DFT results

Crystal; Symmetry; System; measured; Functional; Remark; Compression modulus [GPa]
hexagonal VNbS4; P-6m2; -; -; rVV10; -; 50
In6P5As; Pm; -; -; PET-OMAD-S (machine-learned potential); -; 63
trigonal In3P2As; P3m1; -; -; SevenNet-l3i5 (machine-learned potential); -; 55
tetragonal PbAlAsSe; P4/mmm; -; -; PET-OMat-S (machine-learned potential); -; 56
In4P2AsSb; R3m; -; -; PBE; -; 49
orthorhombic CdCoF4; Cmmm; -; -; PET-OMat-S (machine-learned potential); -; 87
CuAu-ordered In0.5Ga0.5P; P-4m2; -; -; LDA; -; 79
Ag; Fm-3m; -; bulk modulus = 103 GPa (isotropic); optB86b-vdW; -; 108
rhombohedral AuInTeSe; R3m; -; -; PET-OMAD-S (machine-learned potential); -; 68
B2 CuZr; -; -; CuZr (amorphous): bulk modulus = 101.2 GPa; PET-OMat-S (machine-learned potential); -; 114
monoclinic PtPdAu2; P2/m; -; -; SevenNet-0 (machine-learned potential); -; 165
cubic Cr6CdGe; Pm-3; -; -; PBEsol; -; 210
tetragonal In3P2Sb; I-4m2; in the unit cell of In3As2Sb; -; PBEsol; -; 40
monoclinic Co3Ni2Si10; C2/m; -; -; PBEsol; -; 187
monoclinic Si3GeSn2; Cm; -; -; MACE-MPA-0 (machine-learned potential); -; 63
Cd2SSe; P3m1; -; -; PBE; -; 48
hexagonal TaC; P63/mmc; under an applied pressure of 3 GPa; TaC (Fm-3m) at ambient pressure: bulk modulus = 330 GPa (298 K, isothermal); SevenNet-0 (machine-learned potential); -; 255
Cs2HgSe; Fm-3m; on the lattice of Cs2HgTe; -; r2SCAN; -; 8
orthorhombic Ga3As2Sb; Imm2; in the unit cell of In3As2Sb; -; PBEsol; -; 19
hexagonal Y2ScAlO6; P-6m2; -; -; SevenNet-0 (machine-learned potential); -; 159
cinnabar-type CdTe; -; -; CdTe (phase not stated): bulk modulus = 44.5 GPa (4 K, adiabatic); Stillinger-Weber (force field); -; 25
orthorhombic Ga2AlN2Sb; Imm2; -; -; PET-MAD-S 1.6 (machine-learned potential); doubtful: it relaxed to a cell whose proportions differ from the given one's by over 8%; 49
trigonal ordered ScIn0.5Ga0.5O3; P-3m1; -; -; SevenNet-l3i5 (machine-learned potential); -; 153
PdSi; Pm-3m; -; -; PW91; -; 136